DFT results

r2SCAN+rVV10 predicts that TiTaRe2Mo4 (space group R-3m) has a DOS near E$_F$ (about ±0.2 eV) of 0.401 states/eV per atom.

r2SCAN gives cubic boron nitride (+0.75% shear strain between [110] and [001]) a minimum optical phonon frequency ω$_{min}$ at the Γ point (imaginary modes negative) of 1033 cm^-1.

r2SCAN predicts that Zr$_2$FeAl$_3$ (space group R-3m) has a DOS near E$_F$ (about ±0.4 eV) of 0.710 states/eV per atom, a spin polarization P close to the Fermi level of 5.41 % and a largest atomic spin magnetic moment of 2.635 μB.

PBEsol gives Al$_4$N$_3$P (space group P-43m) a heat of formation of -1.00 eV/atom.

r2SCAN gives Na3TaSSe3 (space group R3m) an atomic volume of 44.1 A^3/atom.

r2SCAN gives Lu$_2$BiAsO$_8$ (space group C2) (-2.4% biaxial strain in the (001) plane) a theoretical minimum direct band gap of 2.079 eV.

MACE-MPA-0 (machine-learned potential) predicts that HfNi$_6$Ge (space group P-6m2) has a bulk modulus K of 171 GPa.

r2SCAN gives K$_2$SeI$_4$ (space group I4/mmm) (+2.25% shear strain between [001] and [110]) a theoretical minimum direct band gap of 1.736 eV.

MACE-MPA-0 (machine-learned potential) predicts that MgCd$_3$SeTe$_3$ (space group Amm2) has a heat of formation of -0.62 eV/atom.

HSE06 predicts that TlVTe$_3$ (space group C222$_1$) has a heat of formation of -0.28 eV/atom.

PBEsol gives Hf4Al (space group I4/m) an atomic volume of 20.3 A^3/atom.

PBEsol gives Mn$_3$Ni$_2$ (space group P4/mmm) (remark: doubtful) a single-crystal elastic constant C13 of 166.4 GPa, a single-crystal elastic constant C33 of 187.1 GPa, a single-crystal elastic constant C44 of 127.0 GPa, a largest atomic spin magnetic moment of 3.426 μB, a Voigt-Reuss-Hill Poisson ratio ν$_{VRH}$ of 0.342 and an isotropic aggregate V$_P$ of 5.603 km/s.

r2SCAN predicts that Pd$_7$Ir (space group Fm-3m) has a DOS near E$_F$ (about ±0.2 eV) of 1.608 states/eV per atom.

BEEF-vdW gives Ta2CrFe (space group P4/mmm) a minimum optical phonon frequency ω$_{min}$ at the Γ point (imaginary modes negative) of 88.70 cm^-1.

PBEsol predicts that ordered IrAl$_{0.5}$Ga$_{0.5}$ (space group Fm-3m) has a λ$_{ep}$ of 0.166 and a 300 K electron mean free path of 34.01 nm.

MACE-MPA-0 (machine-learned potential) predicts that YBaTe2 (space group P4/mmm) has a bulk modulus K of 44 GPa.